[PET-OMat-S (machine-learned potential)] PbPt6Ta [Amm2, no. 38]: ΔHf = -0.39 eV per atom
[r²SCAN] Ag2InBr5 [Cmcm] (remark: doubtful: it includes the strain energy of another functional's geometry): ΔHf = -0.78 eV per atom
[SevenNet-0 (machine-learned potential)] GaMnNiRh [Pmmm, no. 47]: ΔHf = -0.36 eV per atom
[r²SCAN] Mg2O7SrTi2 [P1, no. 1]: ΔHf = -3.26 eV per atom
[PET-MAD-S 1.6 (machine-learned potential)] FrKAgAuTe2 [P3m1]: ΔHf = -0.74 eV per atom
[HSE06] C3Cr2Ti2 [R-3m, no. 166] (remark: doubtful: a missing or small moment may come from starting with too little spin, or none): ΔHf = 0.08 eV per atom
[SCAN] La2O9SiTi2 [C2/m, no. 12] (remark: doubtful: it includes the strain energy of another functional's geometry): ΔHf = -3.62 eV per atom
[BEEF-vdW] CsMnO6Ru [P-31m, no. 162] (remark: doubtful: it includes the strain energy of another functional's geometry): ΔHf = -1.25 eV per atom
[PET-OMat-S (machine-learned potential)] Sc2SeTe2 [R3m, no. 160] (remark: doubtful: it includes the strain energy of another functional's geometry): ΔHf = -1.32 eV per atom
[HSE06] ZrRhAl [P-62m]: ΔHf = -1.04 eV per atom
[MS-PBEl] AgLi2Sb [Amm2, no. 38] (remark: doubtful: it includes the strain energy of another functional's geometry): ΔHf = -0.19 eV per atom
[WC] Mg3SnY4 [R-3m, no. 166] (remark: doubtful: it includes the strain energy of another functional's geometry): ΔHf = -0.31 eV per atom